compound	symmetry	method	result
CaLaRu₂Si₂	P4mm, no. 99	r2SCAN	average QTAIM charge of Ca 1.33 e; average QTAIM charge of La 1.32 e; average QTAIM charge of Ru -1.03 e; average QTAIM charge of Si -0.30 e
FrLiAm₂O₄	Cmcm, no. 63	r2SCAN	formation enthalpy -2.6 eV per atom
Rb3PaGe2Te6	C2/m	r2SCAN+rVV10	electron occupation of the 4p subshell per rubidium atom 6.0; centre of gravity of the occupied Rb 4p states with respect to the top of the valence band -11.35 eV; electron occupation of the 6d subshell per protactinium atom 2.9; electron occupation of the 5f subshell per protactinium atom 1.6; centre of gravity of the occupied Pa 5f states with respect to the top of the valence band -0.83 eV; electron occupation of the 4s subshell per germanium atom 1.9
Sr₂ZnSi₃	Fmmm, no. 69	r2SCAN	imaginary part of the dielectric constant due to interband transitions at 3 eV 14; imaginary part of the dielectric constant due to interband transitions at 5 eV 8.4